First-principles data

With r2SCAN meta-GGA, we obtain for Au4Co3Sc2 [No. 69] a crystal density of 12.20 g cm⁻³, a mean nearest-neighbour distance of 2.647 Å, a lattice constant a of 4.898 Å, a b-axis length of 8.669 Å, a cell parameter along the c axis of 13.53 Å and a mean interatomic distance between gold and its 13 nearest neighbouring atoms of 2.918 Å. In experiments on N4Sn3 (γ, spinel, Fd-3m), the density is 7.42 g/cm³. With HSE06 hybrid DFT, we obtain for β-N4Sn3 [No. 176] a crystal density of 5.920 g cm⁻³, a mean nearest-neighbour distance of 2.024 Å, a lattice constant a of 8.829 Å, a cell parameter along the c axis of 3.425 Å and a mean interatomic distance between tin and its 4 nearest neighbouring atoms of 2.032 Å. With DFT (PBEsol), we obtain for C2Co2Cr3FeY2 [No. 69] (remark: not the ground state) a crystal density of 7.203 g cm⁻³, a mean nearest-neighbour distance of 2.126 Å, a lattice constant a of 7.776 Å, a b-axis length of 7.906 Å, a cell parameter along the c axis of 7.973 Å and a mean interatomic distance between iron and its 2 nearest neighbouring atoms of 1.941 Å. With r2SCAN meta-GGA, we obtain for Cu5AuAg2In6Sn2 [Fmm2] a crystal density of 9.002 g cm⁻³, a mean nearest-neighbour distance of 2.677 Å, a lattice constant a of 7.117 Å, a b-axis length of 8.543 Å, a cell parameter along the c axis of 20.11 Å and a mean interatomic distance between gold and its 9 nearest neighbouring atoms of 2.826 Å. Calculations on Ti4Ta3CrN6 [C2/m] with r2SCAN meta-GGA yield a crystal density of 9.476 g cm⁻³, a mean nearest-neighbour distance of 2.082 Å, a lattice constant a of 6.004 Å, a b-axis length of 8.427 Å, a cell parameter along the c axis of 6.029 Å and an angle β between the conventional lattice vectors a and c of 90.42 °. Calculations on LiPd3Sr3 [No. 63] with r2SCAN meta-GGA yield a crystal density of 5.512 g cm⁻³, a mean nearest-neighbour distance of 2.881 Å, a lattice constant a of 4.404 Å, a b-axis length of 11.14 Å, a cell parameter along the c axis of 14.47 Å and a mean interatomic distance between lithium and its 4 nearest neighbouring atoms of 2.641 Å. With HSE06 hybrid DFT, we obtain for Cs2Rb2TeSSe4 [Cm] a crystal density of 3.949 g cm⁻³, a mean nearest-neighbour distance of 2.842 Å, a lattice constant a of 11.42 Å, a b-axis length of 8.012 Å, a cell parameter along the c axis of 8.390 Å and an angle β between the conventional lattice vectors a and c of 91.84 °. With r2SCAN meta-GGA, we obtain for Sc2Sb2SeS [P4mm] a crystal density of 5.469 g cm⁻³, a mean nearest-neighbour distance of 2.709 Å, a mean interatomic distance between sulfur and its 5 nearest neighbouring atoms of 2.854 Å and a mean interatomic distance between selenium and its 5 nearest neighbouring atoms of 2.856 Å. With r2SCAN meta-GGA, we obtain for Ba4O12Sc2SnTa [No. 139] a crystal density of 6.627 g cm⁻³, a mean nearest-neighbour distance of 2.195 Å, a lattice constant a of 5.841 Å, a cell parameter along the c axis of 16.61 Å, a mean interatomic distance between tin and its 6 nearest neighbouring atoms of 2.083 Å and a mean interatomic distance between tantalum and its 6 nearest neighbouring atoms of 1.998 Å. In the lab, CuGaS2 (I-42d) shows a density of 4.45 g/cm³ (single crystal). With DFT (PBEsol), we obtain for CuGaS2 [No. 12] a crystal density of 4.339 g cm⁻³, a mean nearest-neighbour distance of 2.193 Å and a mean interatomic distance between sulfur and its 4 nearest neighbouring atoms of 2.358 Å. With r2SCAN meta-GGA, we obtain for Nb5VIrAu [Pmm2] a crystal density of 11.16 g cm⁻³, a mean nearest-neighbour distance of 2.590 Å, a lattice constant a of 5.135 Å, a b-axis length of 5.136 Å, a cell parameter along the c axis of 5.104 Å and a mean interatomic distance between vanadium and its 14 nearest neighbouring atoms of 2.972 Å. With HSE06 hybrid DFT, we obtain for SSiSn2Te3 [No. 8] a crystal density of 4.398 g cm⁻³, a mean nearest-neighbour distance of 2.442 Å, a lattice constant a of 10.54 Å, a b-axis length of 8.301 Å, a cell parameter along the c axis of 6.511 Å and an angle β between the conventional lattice vectors a and c of 115.7 °.